Formula & Space group & Case & Theory & Remark & Surface energy σ [J/m2] \\
\hline
tetragonal Hf2TiSi2 (110) & #127 & - & DFT-r2SCAN & - & 2.46 \\
B20 rhenium monosilicide (100) & - & - & DFT-PBEsol & - & 2.73 \\
tetragonal TiCu2P (114) & #141 & - & DFT-r2SCAN & - & 1.45 \\
NiIn2O4 & Imma & (121) surface & DFT-r2SCAN & - & 1.33 \\
tetragonal Zr4PdGa (210) & #124 & - & DFT-r2SCAN & - & 1.88 \\
LiZr3Te6 & P-3m1 & (0001) surface & r2SCAN+D4 & - & 0.14 \\
triclinic Zr15VO32 (2-10) & #1 & - & DFT-r2SCAN & - & 1.22 \\
monoclinic Ta11RuSi24 (021) & #5 & - & DFT-r2SCAN & - & 2.17 \\
rhombohedral Nb7Ni6 (0001) & #166 & NSP calculation & DFT-PBEsol & - & 2.50 \\
monoclinic Ti8C4N3 (010) & #12 & - & DFT-r2SCAN & - & 1.77 \\
trigonal BaSiTeO6 (10-11) & #149 & - & DFT-r2SCAN & may be polar & 0.91 \\
double perovskite La2MgGeO6 (01-15) & - & - & r2SCAN+rVV10 & - & 1.68 \\
rhombohedral Li2CuAl2 (01-12) & #166 & - & DFT-r2SCAN & - & 1.06 \\
HfMn6Ge6 & P6/mmm & (10-10) surface & RPBE & - & 1.41 \\
Zr2NbGe2 & P4/mbm & (111) surface & DFT-r2SCAN & - & 2.04 \\
Tm2S3 & P21/m & (20-1) surface & DFT-r2SCAN & - & 0.75 \\